Computed values

compound	case	theory	remark	O transfer energy from the film into the electrode [eV]
zero-bias MIM junction of FE ZrO$_2$(001) (Pca2_1) with Al(110) on both sides	8 cation planes thick, fcc Al strained to fit the film, abrupt single-domain model, polarization counted from cubic fluorite, polarized from bottom to top, with one O moved from the film's outermost layer into the electrode at the top interface, one per 80 Å², neutral cell	r²SCAN+rVV10	this method missed its lab check; the electrode is strained by up to 6.5%; an electrode reconstructed	0.30